HSE06+D3(BJ) gives 1T-TiS2 (space group P-3m1) (+2.4% shear strain between [1-100] and [11-20]) (remark: doubtful) a calculated smallest direct gap of 0.897 eV.